DFT results

Calculations on the reaction Ru(C2H5)Cp(CO)2* → Ru(C2H5)Cp(CO)* + CO* on Ru(0001) with harmonic transition-state theory on rev-vdW-DF2 (remark: this method missed its lab check on barriers) yield a log10 of the forward rate constant in s⁻¹ (200 °C) of 12.2, a log10 of the forward rate constant in s⁻¹ (300 °C) of 12.4, a log10 of the forward rate constant in s⁻¹ (400 °C) of 12.6, a log10 of the backward rate constant in s⁻¹ (300 °C, per site at unit coverages) of 5.9 and a log10 of the reaction probability per collision from the gas (300 °C) of 0.0.

With harmonic transition-state theory on RPBE//rev-vdW-DF2, we obtain for surface decomposition of Mo(CH3)* to Mo* + CH3* over Mo(321) (remark: no saddle, as the path falls straight to the products) a log10 of the forward rate constant in s⁻¹ (200 °C) of 12.3, a log10 of the forward rate constant in s⁻¹ (300 °C) of 12.4, a log10 of the forward rate constant in s⁻¹ (400 °C) of 12.4 and a log10 of the backward rate constant in s⁻¹ (300 °C, per site at unit coverages) of 10.0.

Calculations on the decomposition of surface-bound RhCl(CO)2 to surface-bound Rh(CO)2 and Cl on Rh(111) already carrying 3.0 Cl adatoms per nm² (in-plane cell area 1.01 nm²) with harmonic transition-state theory on rev-vdW-DF2 (remark: this method missed its lab check on clean surfaces' barriers; may be too fast, as any rise to the separated fragments isn't counted) yield a log10 of the forward rate constant in s⁻¹ (200 °C) of 7.8, a log10 of the forward rate constant in s⁻¹ (300 °C) of 8.6, a log10 of the forward rate constant in s⁻¹ (400 °C) of 9.2 and a log10 of the reaction probability per collision from the gas (300 °C, if the layer doesn't block it) of 0.0.